crystal, space group, case, theory, remark, result
Sn2ZnO3, Pmn21, "sheet, 2 layers", HSE06+D3(BJ), -, computed energy gap 2.50 eV
IrRhCuSi, F-43m, "neutral Ir vacancy, 32-atom cell, from the pure elements", hybrid DFT (HSE06), doubtful: it includes the strain energy of another functional's geometry, formation energy E_f 1.23 eV
tetragonal Zr3In2Al, P4/mmm, "(110) surface, t_film = 4.4 Å", DFT (r2SCAN), -, mean nearest-neighbor separation 2.965 Å; slab thickness between the outermost nuclei 2.248 Å; shortest interatomic distance 2.775 Å
MnFe2PtNi2, Pmmm, "neutral Ni-on-Mn antisite, 36-atom cell", DFT (r2SCAN), doubtful, density of states within about 0.4 eV of the Fermi energy 0.618 states/eV per atom; spin polarization P close to the Fermi level 0.94 %; M_tot per cell 5.434 μ_B; maximum local spin moment 3.817 μ_B
monoclinic As2S2Se, P21/c, "two-dimensional crystal, 1 monolayer", HSE06+D3, -, mean nearest-neighbor separation 2.276 Å; distance between the outermost atomic planes 3.474 Å; cell parameter a 9.560 Å; b 11.62 Å
Mg3Y3PdGa2, P31m, "Ca substituting for Y, 1 in 9", DFT (r2SCAN), -, density of states within about 0.4 eV of the Fermi energy 0.694 states/eV per atom
orthorhombic BaCaZnAs2, Cmc21, "(010) surface, t_film = 8.5 Å", DFT (PBEsol), -, surface energy per unit area 0.68 J/m2
hexagonal silver aluminium oxide, P63/mmc, "substitutional Ru impurity at the Al site, sublattice concentration 1/8", DFT (PBEsol), -, M_tot per cell 1 μ_B; maximum local spin moment 0.663 μ_B
β-dialuminium titanium pentaoxide, -, "substitutional Zn impurity at the Ti site, sublattice concentration 1/6", vdW-DF2, "doubtful: the moment doesn't fit the electron count, so bands are partly filled on this k-mesh", M_tot per cell 0.888 μ_B; maximum local spin moment 0.142 μ_B
tetragonal Y4BiTe3, I4/mmm, "(100) surface, t_film = 15.3 Å", SOGGA, doubtful: it includes the strain energy of another functional's geometry, surface energy per unit area 0.52 J/m2
hexagonal plutonium(III) chloride, P63/m, -, PBEsol+SOC, doubtful, density of states within about 0.4 eV of the Fermi energy 1.446 states/eV per atom
rhombohedral Ti2Cr2C3N, R-3m, "(11-20) surface, t_film = 7.3 Å", HISS, -, electron work function 4.45 eV
tetragonal MgAuCu2, P4/mmm, "neutral Cu vacancy, relative to the pure elements, supercell of 32 atoms", hybrid DFT (HSE06), doubtful: it includes the strain energy of another functional's geometry, formation energy E_f 0.58 eV
orthorhombic Cs2LiSb, Cmcm, -, hybrid DFT (HSE06), -, computed energy gap 1.49 eV
RuPtNi2, P4/mmm, "(110) surface, 9.3 Å film", DFT (r2SCAN), -, electron work function 5.06 eV
monoclinic scandium orthoniobate, C2/m, "(110) surface, t_film = 3.7 Å", hybrid DFT (HSE06), -, surface energy per unit area 0.61 J/m2
wolframite-type indium orthovanadate, P2/c, "substitutional Zn impurity at the vanadium site, sublattice concentration 1/4", HISS, -, computed HOMO-LUMO energy gap ΔE_HL 0.955 eV; M_tot per cell 3 μ_B; maximum local spin moment 0.883 μ_B
ZrWSi, -, "thin film exposing the (001) face, about 8 Å thick, orientation given in the ordered crystal's axes, with hafnium in place of the outermost zirconium", DFT (PBEsol), -, computed energy gap 0.00 eV
LaYAl2, Fm-3m, "neutral Y-on-La antisite, 32-atom cell, from the pure elements", OFR2, doubtful: it includes the strain energy of another functional's geometry, formation energy E_f 0.08 eV
orthorhombic Sr3Cu2O5, Immm, "substitutional F impurity at the O site (site 2 of 3), sublattice concentration 1/25", r2SCAN+D4, doubtful: it includes the strain energy of another functional's geometry, substitution energy -1.74 eV
Sc2Ag3, I4/mmm, "(110) surface, 4.9 Å film", DFT (r2SCAN), -, electron work function 3.78 eV
triclinic La6BiSb3Te2, P-1, "neutral La vacancy (next to 3 Sb and 3 Te), 36 atoms/cell", DFT (r2SCAN), -, density of states within about 0.4 eV of the Fermi energy 0.287 states/eV per atom
hexagonal Zr2Ga, P63/mmc, "(11-20) surface, t_film = 9.6 Å", DFT-LDA, doubtful: it includes the strain energy of another functional's geometry, surface energy per unit area 1.87 J/m2
monoclinic Hf2Ta3VC6, C2/m, "(100) surface, t_film = 9.4 Å", DFT (PBEsol), -, electron work function 3.72 eV
thortveitite-type indium digermanate, C2/m, "substitutional Cu impurity at the Ge site, sublattice concentration 1/6", hybrid DFT (HSE06), -, substitution energy 7.34 eV
orthorhombic TaWS4, Pmmn, -, HSE06+D3(BJ), doubtful: it includes the strain energy of another functional's geometry, formation energy -1.12 eV per atom
orthorhombic CuTiGe, Pnma, -, HISS, -, density of states within about 0.4 eV of the Fermi energy 0.396 states/eV per atom
SrMgIrGe2, I-4m2, "neutral Ge interstitial, 25-atom cell, from the pure elements", MS1, doubtful: it includes the strain energy of another functional's geometry, formation energy E_f 1.39 eV
La2Ni2Ga, C2/c, "Cd substituting for Ga, 1 in 6", BEEF-vdW, doubtful: it includes the strain energy of another functional's geometry, substitution energy 0.79 eV
tetragonal nickel tantalate, P42/mnm, "substitutional Te impurity at the Ta site, sublattice concentration 1/8", DFT (r2SCAN), -, cell parameter a 4.725 Å; unit cell dimension c 9.151 Å; average distance from the impurity site to the 6 nearest atoms 2.037 Å; change in cell volume per atom 0.607 %
PdSe6I2, P-1, "sheet, 1 layer", r2SCAN+D3(BJ)-ATM, -, electron affinity χ 4.51 eV
orthorhombic Cs2RbMg12As9, Cmmm, -, DFT (r2SCAN), -, formation energy -0.83 eV per atom